DFT results

Ca2CoNbO6 (space group No. 11); r2SCAN+U shifted to the HSE06 gap; RI at 589 nm (vibration direction 31° from a) 2.28; refractive index at 589 nm at 31° to the c axis 2.29; RI at 589 nm (along b) 2.52
Na2AgU2Se6 (space group No. 12); r2SCAN+rVV10 shifted to the HSE06 gap; refractive index at 589 nm at 6° to the c axis 2.70; RI at 589 nm (along b) 2.79; refractive index n for 589 nm light polarised nearly normal to the b–c plane 2.80
Rb2Li4BiSb (space group Pmm2); r2SCAN shifted to the HSE06 gap + SOC; refractive index na at 589 nm 3.08; RI at 589 nm (along b) 3.09; n (E ∥ c, λ = 589 nm) 3.22
Li2Pb3NpS6 (space group No. 12); r2SCAN shifted to the HSE06 gap; RI at 589 nm (vibration direction 4° from a) 2.95; n(589 nm) at 9° from the b axis 3.00; 589 nm index of refraction with vibration direction nearly normal to (001) 3.17
GdTbAg2Te4 (space group No. 35); r2SCAN+rVV10 shifted to the HSE06 gap; refractive index na at 589 nm 3.87; RI at 589 nm (along b) 3.84; n (E ∥ c, λ = 589 nm) 3.77
C13H11N3O2 (space group No. 9); r2SCAN+rVV10 shifted to the HSE06 gap; refractive index at 589 nm at 28° to the c axis 1.58; RI at 589 nm (along b) 3.15; RI at 589 nm (vibration direction 21° from a) 3.72
Cu2MoSe4 (space group No. 121); r2SCAN+rVV10 shifted to the HSE06 gap; refractive index for 589 nm light polarised normal to the c axis 4.26; n (E ∥ c, λ = 589 nm) 4.11
Al2Se2S (space group No. 109); r2SCAN+rVV10 shifted to the HSE06 gap; refractive index for 589 nm light polarised normal to the c axis 2.23; n (E ∥ c, λ = 589 nm) 2.24
RbScP2S6 (space group No. 43); r2SCAN+rVV10 shifted to the HSE06 gap; refractive index na at 589 nm 2.12; RI at 589 nm (along b) 2.15; n (E ∥ c, λ = 589 nm) 2.28
AgGaSnTe4 (space group No. 82); r2SCAN shifted to the HSE06 gap + SOC; refractive index for 589 nm light polarised normal to the c axis 3.76; n (E ∥ c, λ = 589 nm) 3.81
RbTlCl3 (space group No. 148); r2SCAN+rVV10 shifted to the HSE06 gap; refractive index for 589 nm light polarised normal to the c axis 2.13; n (E ∥ c, λ = 589 nm) 2.00
MgGaON (space group No. 29); r2SCAN shifted to the HSE06 gap; refractive index na at 589 nm 2.00; RI at 589 nm (along b) 1.97; n (E ∥ c, λ = 589 nm) 2.03